Computed values

Tl$_{4}$SbPBi$_{2}$ (I$\bar{4}$, #82) | GGA-PBEsol | density of states within about 0.2 eV of the Fermi level: 0.176 states/eV per atom
manganese platinum germanide Mn$_{2}$PtGe (P4/mmm, #123) | WC (remark: doubtful: the result may owe much to the strain of another method's geometry) | density of states within about 0.2 eV of the Fermi level: 0.839 states/eV per atom | mean Fermi velocity: 2.395 10⁵ m/s | spin polarisation near the Fermi level: -44.74 % | largest spin moment on one atom: 3.087 μB
zirconium niobium carbide ZrNb$_{2}$C$_{2}$ (R$\bar{3}$m, #166) | r2SCAN+D3(BJ)+SOC | energy of formation: -0.81 eV per atom
Ba$_{2}$Cd$_{2}$P$_{2}$O (I4/mmm, #139) | MACE-MPA-0 (machine-learned potential) | bulk modulus: 59 GPa
Ba$_{4}$PBr$_{5}$ (Immm, #71) | r²SCAN | highest zone-centre vibration of the computed cell: 205.3 cm⁻¹
Cu$_{2}$HgGeS$_{2}$Se$_{2}$ (C2, #5) | r²SCAN (remark: without LO-TO splitting) | top optical phonon: 352 cm⁻¹
Si$_{2}$CSn (Fmm2, #42), +3% biaxial strain in the (010) plane, other dimensions held | HSE | theoretical band gap: 0.29 eV
fluorite zirconium dioxide | HSE | theoretical band gap: 4.94 eV [experiment: band gap 5.8 eV (cubic fluorite, indirect)]